Simulation summary

We ran DFT-r2SCAN on a Ga atom (bonded to 4 O; 3.33 Å from the defect) at interstitial H (charge +1; as a hydroxyl; nearest metals Zn at 2.4 Å, Zn at 2.5 Å, In at 2.6 Å, In at 2.8 Å and Ga at 3.3 Å) in amorphous InGaZnO4 generated with a cooling rate of 3 K/ps (remark: not checked against measurements; a learned potential made the glass; without the cell's charged background, about 0.2 eV higher per unit of positive charge; with the core hole its sign may differ) and found that its initial-state Ga 1s core-level binding energy shift relative to the Ga average in the defect-free film is 0.18 eV and its change in the atom's initial-state Ga 1s binding energy on introducing the defect is 0.02 eV.

When the recoil ejection of H from the surface of silicon (100) (clean p(2×2) asymmetric-dimer starting surface, HF uptake 1.7 nm⁻²) (kick along the outward normal to the H atom, which has 1 H-Si bond to the surface and lies 0.07 Å below the highest atom, 1.18 nm² cell at 0 K, one trajectory after a recoil of 3.681 eV) is calculated with r²SCAN molecular dynamics, the H height change z(2.14 fs) − z(0) is 0.53 Å, the H height change z(4.97 fs) − z(0) is 1.05 Å, the H height change z(9.24 fs) − z(0) is 1.56 Å and the H height change z(15.36 fs) − z(0) is 2.05 Å.

When a Cl atom (in Cl2P; bonded to P; one of 2 alike) of reacted PCl3 (split into Cl2P (on O) and HCl (with H from the slab, with no bond to the surface)) on a-Al2O3 (7.2 OH/nm²) (coverage 0.90 per nm²) is calculated with PBEsol ΔSCF on r²SCAN+rVV10 geometries (remark: its lab check passed, but had no case like this; one small patch, and a learned potential made the glass; the surface is metastable, as it has a lower form; other products may be lower), the binding energy E_b of the chlorine 2p3/2 level with respect to the vacuum level of the surface without adsorbates (calibrated to one measured line) is 204.32 eV.

When the (B_{Si} + C_{N}) complex in β-trisilicon tetranitride in P6_3/m (charge -1, spin 1/2, on the N site with 3 Si at a mean 1.73 Å, about Cs symmetry, nucleus: C with 1 B at 1.64 Å and 2 Si at 1.82 Å, part of the defect and with the most spin) is calculated with PBEsol on HSE06 geometries, the carbon-13 contact hyperfine coupling is 51.6 MHz, the dipolar ¹³C hyperfine coupling constant T (A∥ = a_iso + 2T) is 61.2 MHz and the ∫(ρ↑ − ρ↓) dV over the atom's Voronoi cell is 0.677 electrons.

When Bi_{Ge} in zincblende GeSi (ordered model, charge +1, no free-carrier scattering, 1e20 defects/cm³) is calculated with HSE06 (partly with r²SCAN force constants) + T-matrix and Boltzmann transport (remark: the same calculation in r2SCAN missed its lab check on dopants that give free carriers; the real, disordered material conducts heat much less well), the 300 K lattice thermal conductivity with phonon MFPs boundary-limited to 20 nm is 8.25 W/m·K, the 300 K lattice thermal conductivity with phonon MFPs boundary-limited to 100 nm is 16.7 W/m·K and the 300 K lattice thermal conductivity with phonon MFPs boundary-limited to 1000 nm is 27.1 W/m·K.

When the gas-phase dissociation Nb(NMe2) → Nb + NMe2 is calculated with CCSD(T)//ωB97X-D3(BJ) (remark: not checked against measurements), the ΔE_diss(0 K) is 3.57 eV.

When the Rh vacancy at the top of the slip by 1/6[11-2] on (111) in Rh in Fm-3m is calculated with DFT-r2SCAN, the relaxation volume Ω_rel in the bulk-like region distant from the fault is -5.0 Å^3.

When the ligand transfer F* + Al(C2H5)3 → C2H5* + AlF(C2H5)2, which hands C2H5 to a top Zn atom (originally bonded to 4 F and 1 O) on fluorinated wurtzite ZnO(10-10) with 11.9 F/nm² (1.34 nm² cell) is calculated with r²SCAN+rVV10 (remark: the surface is metastable, as it has a lower form), the bond distance of the new C–Zn bond in the final state is 1.96 Å.

When the initial uptake of (1-ethyl-1,4-cyclohexadiene)(ethylbenzene)ruthenium after the inhibitor 3-hexyne (100 Pa; a layer with a one-molecule gap in each cell wherever it stays) on bare TiN(100) versus amorphous SiO2 with 4.1 OH per nm² (precursor at 10 Pa) is calculated with transition-state theory on optB88-vdW//r²SCAN+rVV10 (no better than guessing on published processes) (remark: r2SCAN+rVV10 missed its lab check on sticking probabilities; first steps on ideal surfaces, not a film's selectivity; one patch of a glass that a learned potential made; the limits are for a further step that takes 1 s or no time; the reference surface relaxed to a lower form; the slab has a lower form; this approach missed its lab check on selectivity; uptake on SiO2 is rough; uptake on TiN(100) is rough), the lower limit of log10 of the uptake rate on TiN(100) over that on SiO2 at 250 °C is -15.1, the lower limit of log10 of the uptake rate on TiN(100) over that on SiO2 at 350 °C is -13.5, the upper bound of the log10 uptake-rate ratio of TiN(100) to SiO2 at 250 °C is -10.6 and the upper bound of the log10 uptake-rate ratio of TiN(100) to SiO2 at 350 °C is -7.7.

We ran DFT-HSE06 on V_{Si} in low quartz (silicon(IV) oxide) (charge -3, spin 1/2, about C1 symmetry, nucleus: Si with 4 O at 1.57 to 1.66 Å, 3.75 Å from the atom with the most spin) (remark: HSE06, which gave the structure, may spread the hole too far) and found that its ∫(ρ↑ − ρ↓) dV over the atom's Voronoi cell is 0.012 electrons, its N_s↑ − N_s↓ in the atom's PAW sphere is 0.003 electrons, its PAW-sphere p spin population of the atom is 0.007 electrons and its d-orbital spin population in the atom's PAW sphere is 0.006 electrons.

We ran DFT-r2SCAN on GaN (gallium mononitride) in P6_3mc (wurtzite structure, in biaxial tension in (11-20), equal strains in the plane, free along its normal) and found that its volumetric strain under a biaxial strain of 0.8% is 1.1 %, its volumetric strain under a biaxial strain of 2% is 2.9 %, its volumetric strain under a biaxial strain of 4% is 6.0 %, its volumetric strain under a biaxial strain of 6% is 9.3 %, its volumetric strain under a biaxial strain of 8% is 12.9 % and its volumetric strain under a biaxial strain of 10% is 16.6 %.

We ran G0W0@r²SCAN + r²SCAN relaxation energies on Ge on Zr's site in monoclinic ZrO2 in P21/c (remark: the host's gap may be too narrow; the carriers probably lie mostly on the host's atoms; not converged with the cell's size; not checked against measurements) and found that its (0/2-) defect level above the top of the valence band is 3.90 eV.